Within r2SCAN+U, LTT Nd2NiO4 is found to have an average on-site force constant of Nd of 203 N/m, an average on-site force constant of Ni of 279 N/m and an average on-site force constant of O of 157 N/m.
Within r2SCAN, Ba3MoO6 in P21/c is found to have a formation energy from the elements of -2.8 eV atom⁻¹.
Within r2SCAN+rVV10, orthorhombic La3AlS6 in Cmc21 (at 600 K) is found to have a lattice thermal conductivity κL in the a direction of 1.7 W m-1 K-1, a lattice thermal conductivity κl in the b direction of 1.5 W m-1 K-1 and a lattice thermal conductivity κl in the c direction of 2.0 W m-1 K-1.
N-type carriers in orthorhombic NaPd3Si2 in Imm2 was studied in r2SCAN with spin–orbit coupling (remark: The undoped crystal's own electrons and holes change the coefficient by 10 μV/K or more up to 10²¹ per cm³ at 300 K, up to 10²¹ at 600 K and up to 10²¹ at 900 K, and the second set's often at heavier doping and lower temperature too. Those values hang on the overlap, and on giving electrons and holes the same relaxation time. HSE06 gives these bands no gap), where its thermoelectric power at room temperature and a carrier density of 1e+18 cm⁻³ equals -9 uV/K, its thermoelectric power at room temperature and a carrier density of 1e+19 cm⁻³ equals -9 uV/K, its thermoelectric power at room temperature and a carrier density of 1e+20 cm⁻³ equals -9 uV/K and its thermoelectric power at room temperature and a carrier density of 1e+21 cm⁻³ equals -6 uV/K.
monoclinic ThB4O8 in C2/c was studied in r2SCAN, where its highest longitudinal-optic (LO) polar mode frequency equals 1273 cm^-1.
Sm3TlC in Pm-3m was studied in r2SCAN with spin–orbit coupling (remark: The undoped crystal's own electrons and holes change the coefficient by 10 μV/K or more up to 10²⁰ per cm³ at 300 K, up to 10²¹ at 600 K and up to 10²¹ at 900 K, and the second set's often at heavier doping and lower temperature too. Those values hang on the overlap, and on giving electrons and holes the same relaxation time. r2SCAN can close a real gap. In the DFT code and without spin-orbit coupling, HSE06 gives these bands no gap), where its undoped electrical conductivity over relaxation time at room temperature equals 21 ×10¹⁸ per Ω m s, its undoped electrical conductivity over relaxation time at 600 K equals 30 ×10¹⁸ per Ω m s and its undoped electrical conductivity over relaxation time at 900 K equals 40 ×10¹⁸ per Ω m s.
tetragonal ordered In0.5Al0.5P in P-4m2 was studied in r2SCAN, where its rms atomic displacement of indium per Cartesian direction at 298 K equals 0.094 Å, its rms atomic displacement of aluminum per Cartesian direction at 298 K equals 0.089 Å and its rms atomic displacement of phosphorus per Cartesian direction at 298 K equals 0.086 Å.
Electrons in ZnAuF5 in P-1 was studied in HSE06 with spin–orbit coupling, where its thermoelectric power at 600 K and a carrier density of 1e+18 cm⁻³ equals -765 uV/K, its thermoelectric power at 600 K and a carrier density of 1e+19 cm⁻³ equals -567 uV/K, its thermoelectric power at 600 K and a carrier density of 1e+20 cm⁻³ equals -370 uV/K and its thermoelectric power at 600 K and a carrier density of 1e+21 cm⁻³ equals -181 uV/K.